DFT results

1. CaLaFe2O6 (Fm-3m): optB88-vdW magnetic moment per atom 0.62 Bohr magnetons per atom
2. Mn2FePt (P4/mmm): LAK magnetic moment per atom 2.59 Bohr magnetons per atom
3. B20 MnSi (P213), +3% biaxial strain in the (111) plane: AM05 magnetic moment per atom 0.49 Bohr magnetons per atom [experiment: unstrained MnSi (B20, P213): saturation moment per atom 0.2 μB (spontaneous moment per Mn; helimagnetic in zero field)]
4. Co4Pt3Pd (Pmmm), pressure: 12 GPa: PBEsol magnetic moment per atom 1.06 Bohr magnetons per atom
5. FeSbO4 (Cmmm), uniaxial [010] strain of -1.2%: rSCAN magnetic moment per atom 0.00 Bohr magnetons per atom
6. Mn3PtNi2Sb3 (P3m1), -3% biaxial strain in the (0001) plane: PBEsol magnetic moment per atom 1.33 Bohr magnetons per atom
7. half-Heusler IrMnSb (F-43m), +2.4% strain along the [001] axis, no transverse cell relaxation: TPSS magnetic moment per atom 1.04 Bohr magnetons per atom [experiment: unstrained IrMnSb (C1_b half-Heusler, F-43m): saturation moment per atom 1.27 μB]
8. ReCl6 (R-3), uniaxial [0001] strain of -2%: rev-vdW-DF2 magnetic moment per atom 0.14 Bohr magnetons per atom